Simulation summary

Within r2SCAN, monoclinic AgCaGe<sub>2</sub>O<sub>6</sub> [C2/c] is found to have a second-order elastic constant C<sub>44</sub> of 40.2 GPa, a second-order elastic constant C<sub>55</sub> of 28.2 GPa, a second-order elastic constant C<sub>66</sub> of 31.1 GPa, a second-order elastic constant C<sub>15</sub> of 20.0 GPa, a second-order elastic constant C<sub>25</sub> of 10.6 GPa and a second-order elastic constant C<sub>35</sub> of 34.2 GPa.
CaIrGe2 [Cmcm] was studied in r2SCAN, where its ε″ (interband, 3 eV) equals 7.8 and its ε″ (interband, 5 eV) equals 6.3.
CsNaAl2Cl8 [R-3] was studied in r²SCAN+rVV10, where its zz component of the Cs electric-field-gradient tensor in its principal axis system equals -0.66 ×10²¹ V/m², its EFG asymmetry parameter η at the Cs site equals 0.00, its unsigned quadrupole coupling constant (QCC) of Cs equals 0.055 MHz, its highest pure quadrupole resonance frequency of cesium equals 0.012 MHz, its zz component of the Na electric-field-gradient tensor in its principal axis system equals -0.056 ×10²¹ V/m² and its EFG asymmetry parameter η at the Na site equals 0.00.
Within r²SCAN+rVV10, orthorhombic ScZnRbTe<sub>3</sub> [Cmcm] is found to have an average net Bader charge per Rb atom of 0.80 e, an average net Bader charge per Zn atom of 0.52 e, an average net Bader charge per Sc atom of 1.72 e and an average net Bader charge per Te atom of -1.01 e.
monoclinic CsBaSiO<sub>4</sub>H [P2<sub>1</sub>] was studied in r2SCAN, where its zz component of the Cs electric-field-gradient tensor in its principal axis system equals -5.54 ×10²¹ V/m², its EFG asymmetry parameter η at the Cs site equals 0.89, its unsigned quadrupole coupling constant (QCC) of Cs equals 0.459 MHz, its highest pure quadrupole resonance frequency of cesium equals 0.090 MHz, its zz component of the Ba electric-field-gradient tensor in its principal axis system equals 12.4 ×10²¹ V/m² and its EFG asymmetry parameter η at the Ba site equals 0.90.
orthorhombic Rh<sub>5</sub>Ba<sub>2</sub>As<sub>4</sub> [Fmmm] was studied in r2SCAN, where its abs. cross section per particle volume (small sphere in water, 400–700 nm) equals 18 μm²/μm³ and its abs. cross section per particle volume (small sphere in water, 700–1350 nm) equals 8.2 μm²/μm³.
Within r2SCAN, Ca2MgCu [Cmcm] is found to have a real part of the dielectric function at 633 nm of -9.2 and an imaginary part of the dielectric function at 633 nm of 9.9.
Within r2SCAN, monoclinic Ti<sub>2</sub>ZrScN<sub>4</sub> [P2/m] is found to have an average net Bader charge per Sc atom of 1.77 e, an average net Bader charge per Zr atom of 2.05 e, an average net Bader charge per Ti atom of 1.85 e and an average net Bader charge per N atom of -1.88 e.
Within r2SCAN, rhombohedral Ga<sub>12</sub>Ni<sub>6</sub>Sr [R-3m] is found to have a cell volume per atom of 15.2 Å³ per atom.
La2PdAu3In4 [P-4m2] was studied in r2SCAN, where its CIE L* equals 77, its redness (a*) equals 8, its b* equals 9 and its metric chroma C*<sub>ab</sub> equals 12.
Within r2SCAN, PtCu4Au [Pmmm] is found to have a total DOS at the Fermi energy calculated with SOC of 0.30 per eV per atom.
orthorhombic AlZn<sub>2</sub>Pt<sub>2</sub>PdTi<sub>3</sub> [Amm2] was studied in r2SCAN, where its second-order elastic constant C<sub>11</sub> equals 253 GPa, its second-order elastic constant C<sub>12</sub> equals 96.4 GPa, its second-order elastic constant C<sub>13</sub> equals 101 GPa, its second-order elastic constant C<sub>22</sub> equals 298 GPa, its second-order elastic constant C<sub>23</sub> equals 131 GPa and its second-order elastic constant C<sub>33</sub> equals 299 GPa.
Within r²SCAN+rVV10, Rb3KTl4Cl8 [R-3m] is found to have a hole effective mass m<sub>h</sub>* in the (001) plane of 5.0 m_0 and a c-axis hole mass m<sub>h</sub>,c of 3.6 m_0.
Within r2SCAN, trigonal PbBAsO<sub>5</sub> [P3<sub>1</sub>] is found to have an electron density-of-states effective mass of 1.8 m_0, an effective density of states in the conduction band at 300 K of 6.1e+19 cm^-3, an energy separation to the next conduction band of 0.41 eV, a valence-band hole effective mass of 2.9 m_0, a density-of-states mass m<sub>d</sub>* for holes of 5.8 m_0 and an effective valence band density of states (300 K) of 3.5e+20 cm^-3.
monoclinic CuBiCaS<sub>3</sub> [P2<sub>1</sub>/m] was studied in r²SCAN shifted to the HSE06 gap, where its calculated absorption onset energy minus bandgap equals 0.42 eV, its lowest photon energy with direct absorption coefficient α<sub>dir</sub> ≥ 10 μm⁻¹ equals 3.09 eV, its direct-transition absorption coefficient α(589 nm) equals 0.19 per μm and its ideal solar cell efficiency for a 0.5 μm thick absorber with direct absorption only equals 12.2 %.
Within r2SCAN, tetragonal Pd<sub>12</sub>NbSc<sub>3</sub> [P4/mmm] is found to have an ε″ (interband, 0.5 eV) of 23, an ε″ (interband, 0.75 eV) of 14, an ε″ (interband, 1 eV) of 13, an ε″ (interband, 1.25 eV) of 18, an ε″ (interband, 1.5 eV) of 30 and an ε″ (interband, 2 eV) of 30.
Within r2SCAN, orthorhombic PtLa<sub>2</sub>Ge<sub>3</sub> [Fmmm] is found to have a plasma energy of 2.86 eV, an rms Fermi velocity ⟨v_F²⟩^(1/2) of 3.72 ×10⁵ m/s, a product of resistivity and mean free path of 23.6 ×10⁻¹⁶ Ω m², a minimum plasma frequency of 2.68 eV, a maximum plasma energy ħω_p of 2.98 eV and a ρ × λ (best axis) of 21.7 ×10⁻¹⁶ Ω m².
monoclinic PuP<sub>2</sub>O<sub>6</sub>F<sub>2</sub> [C2/m] was studied in r²SCAN+rVV10, where its m<sub>e</sub>* equals 16.00 m_0.
Within r2SCAN, monoclinic PtPdNi<sub>4</sub> [C2/m] is found to have a shortest Ni–Ni bond length of 2.52 angstrom, a Ni–Pt nearest-neighbor distance of 2.55 angstrom and a Ni–Pd nearest-neighbor distance of 2.57 angstrom.
Within r2SCAN, orthorhombic Sn<sub>2</sub>La<sub>5</sub>Ge [Pbam] is found to have a calculated fundamental gap including spin–orbit effects of 0.00 eV.
orthorhombic BiCa<sub>4</sub>NTe [Cmcm] was studied in r²SCAN+rVV10, where its average net Bader charge per Ca atom equals 1.40 e, its average net Bader charge per Bi atom equals -2.01 e, its average net Bader charge per N atom equals -2.04 e and its average net Bader charge per Te atom equals -1.57 e.
rhombohedral PuErNa<sub>2</sub>O<sub>6</sub> [R-3] was studied in HSE06 (remark: 4f levels left out), where its calculated minimum direct band gap equals 3.28 eV.
Sc2Pd9Pt [P4/mmm] was studied in r2SCAN, where its real part of the dielectric function at 633 nm equals 3.7 and its imaginary part of the dielectric function at 633 nm equals 17.
orthorhombic Sm<sub>2</sub>TlLiS<sub>4</sub> [Cmcm] was studied in r²SCAN+rVV10 shifted to the HSE06 gap, where its n<sub>a</sub>(589 nm) equals 2.66, its refractive index for 589 nm light polarised parallel to the b-axis equals 2.65 and its refractive index n<sub>c</sub> at 589 nm equals 2.59.